Calculated properties

At the HSE06 level, interstitial O near the interface of amorphous HfO2 on amorphous InGaZnO4 (4.5 Å into the amorphous InGaZnO4 from interface 2, bonded to 2 O at charge +2, bonded to 1 In + 2 Zn at charge -2) (remark: one site in one model; not converged with the cell's size; this method missed its lab check; includes rebonding) shows a vertical level above valence band of amorphous InGaZnO4 (charge +1 to 0) of 3.16 eV, a relaxation energy after the vertical transition (charge +1 to 0) of 1.76 eV and a mass-weighted displacement ΔQ between the charge states (+1/0) of 6.0 amu^½ Å.